Formula, Space group, System, Theory, Remark, Result
loss of Br⁻ from ZrBr₄ on gas-phase electron attachment to leave neutral ZrBr₃, -, -, ωB97M-V//ωB97X-D3(BJ), not checked against measurements, thermodynamic threshold energy at 0 K 0.83 eV
β-ZrF4(100), -, "reaction Zr* + 4 F* + 3 HI(g) → Zr vacancy + ZrFI3(g) + 3 HF(g) at a top Zr atom (originally bonded to 6 F), 1.54 nm² cell", HSE06-D3(BJ)//r2SCAN+rVV10, r2SCAN+rVV10 missed its lab check on which materials etch, "overall reaction energy, normalised to the number of atoms removed 3.71 eV"
iridium (Ir), Fm-3m, "under uniaxial tension along [210], all other stress components relaxed", DFT-r2SCAN, -, "lowest normal-mode frequency of a small supercell at tensile strain ε = 5% (centre-of-mass translations omitted, negative for an unstable mode) 2.34 THz; lowest normal-mode frequency of a small supercell at tensile strain ε = 7.5% (centre-of-mass translations omitted, negative for an unstable mode) 1.23 THz"
reaction Cu(dmap)* → Cu(CH3N(CH3)CH2C(CH3)O)* + H* on Cu(111), -, dmap: 1-dimethylamino-2-propoxide, harmonic transition-state theory on r2SCAN+rVV10//rev-vdW-DF2, "the same calculation in rev-vdW-DF2 missed its lab check on barriers; the barrier may be too low, as DFT didn't follow the whole path", "log10 of the forward rate constant in s⁻¹ at 200 °C 0.8; log10 of the forward rate constant in s⁻¹ at 300 °C 3.1; log10 of the forward rate constant in s⁻¹ at 400 °C 4.8; common logarithm of the rate constant of the back reaction in s⁻¹ per site, at 300 °C and unit coverages 4.4"
non-crystalline InGaZnO₄, -, "Zn atom (bonded to 4 O; 3.60 Å from the defect) at an O vacancy (charge 0; the missing O was bonded to 1 In and 2 Ga; nearest metals Ga at 1.6 Å, Ga at 1.8 Å, In at 2.3 Å, Zn at 2.9 Å and Zn at 3.0 Å)", HSE06 on r2SCAN geometries, such values missed their lab check; a learned potential made the glass, ⁶⁷Zn NMR quadrupolar coupling parameter C_Q 22.5 MHz
"slab model of the orthorhombic Pca21 ZrO₂ (101) surface (free-standing, 8 cation layers)", -, "polar axis along c, under -3% biaxial strain, clean surfaces labeled by the as-cut polarization", r2SCAN+rVV10, "not checked against measurements; the film left that phase as it relaxed, and what it became depends on the search", "effective coordination number in cation layer 1, counted from the positively polarized surface 5.0; effective coordination number in cation layer 2, counted from the positively polarized surface 6.3; effective coordination number in cation layer 3, counted from the positively polarized surface 6.4; effective coordination number in cation layer 4, counted from the positively polarized surface 6.3; effective coordination number in cation layer 5, counted from the positively polarized surface 6.3; effective coordination number in cation layer 6, counted from the positively polarized surface 6.4"
gaseous Pd(CO), -, name: carbonylpalladium, ωB97X-D3(BJ), -, Pd–C interatomic distance 1.861 angstrom
GaN, P63mc, "wurtzite structure, in shear on (10-10) along [0001], other stresses relaxed", DFT-r2SCAN, past the first instability in r2SCAN; on a coarse k-mesh that may miss the band edges, energy gap Eg at the strain of maximum r2SCAN stress 0.54 eV
α-cristobalite SiO2(101) with 4.9 single silanols per nm², -, "C atom (in C8H13HfO; bonded to 3 C and Hf) of the adsorbed product of the step O-H* + Hf(MeCp)2Me(OMe) → O-Hf(MeCp)Me(OMe)* + MeCpH, coverage 0.61 per nm²", r2SCAN ΔSCF on r2SCAN+rVV10 geometries, not checked against measurements; the product may have lower forms, core-level C 1s binding-energy shift (relative to C bonded to 3 C and Hf in gaseous Hf(MeCp)2Me(OMe)) 0.37 eV; initial-state part of the C 1s shift (relative to C bonded to 3 C and Hf in gaseous Hf(MeCp)2Me(OMe)) 0.77 eV; final-state (screening) part of the C 1s shift (relative to C bonded to 3 C and Hf in gaseous Hf(MeCp)2Me(OMe)) -0.40 eV
bare ruthenium(0001), -, "pentakis(dimethylamido)tantalum adsorbed on a full inhibitor layer of butanethiol (bound by BuSH → C4H9S* + ½ H2; 5.7 per nm²), less one molecule per cell,, supercell area of 1.57 nm²", transition-state theory on r2SCAN+rVV10, not checked against measurements; with estimated vibrations, base-10 logarithm of the rate constant for desorption of the intact molecule in s⁻¹ at 150 °C 12.7
interstitial O₂ in a-InGaZnO with In:Ga:Zn = 4:2:3, -, "at the edge of a void, where it stays an S = 1 O₂ molecule at net charge 0, one O with no metal neighbor and the other attached to In at 2.58 Å", DD-PBE0, "a learned potential made the glass; not checked against measurements, and a related check on crystals missed; one site in one model", correlation energy U 0.21 eV
"MeSH adsorbed on hydroxylated monoclinic HfO2(-111), with 2.3 terminal OH and 2.3 bridging OH per nm²", -, "adsorbed as the whole molecule, 0.76 per square nanometre", rev-vdW-DF2//r2SCAN+rVV10, not checked against measurements, binding energy to the surface (negative if bound) -0.92 eV
amorphous In-Ga-Zn oxide (In:Ga:Zn = 2:3:1), -, "O atom (bonded to 1 Ga and 3 Zn; 2.95 Å from the defect) at interstitial H (charge +1; as a hydroxyl; nearest metals Ga at 2.4 Å, In at 2.4 Å, Zn at 2.5 Å, Ga at 2.6 Å and Ga at 2.9 Å)", DFT-r2SCAN, "not checked against measurements; a learned potential made the glass; without the cell's charged background, about 0.2 eV higher per unit of positive charge; with the core hole its sign may differ", "O 1s binding energy shift without final-state effects, relative to the O average in the defect-free film 0.62 eV; initial-state ΔBE(O 1s) vs. the same atom without the defect 0.00 eV"
an isolated pair of neutral Ni and Cs atoms, -, "lowest electronic state found, relative to the separate atoms", scalar-relativistic MP2, "not checked against measurements; less sure, as one determinant describes the pair poorly", interaction energy ΔE_int at 0.5 Å 2221.2 eV; interaction energy ΔE_int at 2 Å 1.422 eV; interaction energy ΔE_int at 2.2 Å -0.023 eV
pair of neutral Si and Ca atoms in vacuum, -, "lowest-energy state found, classical scattering from the repulsive branch, as a function of c.m. collision energy", scalar-relativistic r2SCAN, not checked against measurements, transport cross section at 100 eV 3.34 Å²; transport cross section at 300 eV 1.85 Å²; transport cross section at 1000 eV 0.791 Å²; transport cross section at 3000 eV 0.343 Å²
CH₃ on Si-terminated tetragonal WSi₂(112), -, -, optB88-vdW//rev-vdW-DF2, the same calculation in rev-vdW-DF2 missed its lab check, ΔE_ads (negative for stable adsorption) -2.87 eV; ΔE_form (ref. CH₄(g) and H₂(g)) -0.46 eV
"acetic acid adsorbed on bare CoSi2(111), ending in a Si-Co-Si trilayer", -, "adsorbed as the whole molecule, 0.91 per square nanometre", r2SCAN+rVV10, "at best metastable, as a reacted form is lower in r2SCAN+rVV10", "Q_Bader(adsorbate), net -0.17 e; change in work function on adsorption (ΔΦ) -1.31 eV"
surface reaction Mo(NH₂)F(ads) → MoF(ads) + NH₂(ads) on Mo/N-terminated β-Mo₂N(001), -, -, r2SCAN+rVV10//rev-vdW-DF2, the same calculation in rev-vdW-DF2 missed its lab check, activation barrier relative to the adsorbed reactant 1.06 eV
gaseous P(OEt)2, -, name: diethoxophosphorus, binary-encounter-Bethe (BEB) theory on Hartree-Fock orbitals with an ωB97M-V threshold, not checked against measurements, total electron impact ionisation cross-section at 50 eV 15.0 Å²; total electron impact ionisation cross-section at 70 eV 16.2 Å²; total electron impact ionisation cross-section at 100 eV 16.1 Å²; total electron impact ionisation cross-section at 200 eV 13.0 Å²; total electron impact ionisation cross-section at 500 eV 7.76 Å²; total electron impact ionisation cross-section at 1000 eV 4.73 Å²
clean (110) surface of molybdenum, -, "surface Mo atom (bonded to H and 10 Mo, and to C and Al of the adsorbate; 0.1 Å above the adsorbate-free surface's top heavy atom; one of 3 alike) beside intact adsorbed AlEt3, surface coverage 0.89 nm⁻²", RPBE ΔSCF on r2SCAN+rVV10 geometries, "its lab check passed, but had no case like this; at best metastable, as a reacted form is lower", "EB(Mo 3d5/2) (EF = 0, calibrated to one experimental line) 227.77 eV; Mo 3d5/2 CLS relative to the substrate component -0.13 eV"
amorphous In-Ga-Zn oxide (In:Ga:Zn = 10:1:1), -, "In atom (bonded to 5 O at 2.08 to 2.19 Å) (the higher in coupling of 2 such), defect-free, quenched sample 4", HSE06 on r2SCAN geometries, "such values missed their lab check, which had only other elements; a learned potential made the glass", indium-115 quadrupolar coupling C_Q 212 MHz
gas-phase reaction InH2Et → InH3 + C2H4, -, -, transition-state theory on PBE0-D3(BJ), not checked against measurements, "log10 of the first-order rate coefficient at the high-pressure limit, in s⁻¹, at 200 °C -3.6; log10 of the first-order rate coefficient at the high-pressure limit, in s⁻¹, at 300 °C -0.7; log10 of the first-order rate coefficient at the high-pressure limit, in s⁻¹, at 400 °C 1.3"
second transition state in the aqueous cleavage of the Si-N bond of Si(NHSiH3)2F-NHSiH3 (a cluster model of silicon nitride) by water (helped by ethylenediamine), -, "3 further explicit waters, etchant at 1 mol/L, associative path; at this point: H transfer", B3LYP-D4/C-PCM, -, Si–N distance to the leaving group 1.739 angstrom; magnitude of the imaginary vibrational frequency 376 1/cm
Si dangling bond back-bonded to three N atoms near the interface of Si₃N₄ on the polar faces of GaN, -, "1.0 Å into the amorphous Si3N4 from interface 2, the N face, (000-1), of GaN against Si3N4, total charge 0, reaction: Si• + H2 → Si-H + H", HISS, one path at one site in one model; not checked against measurements, formation energy of the initial state from the neutral dangling bond and gas-phase H₂ 0.13 eV; saddle-point energy relative to the neutral dangling bond and H₂ at infinite separation 0.70 eV; reaction energy for infinitely separated reactants and products 0.49 eV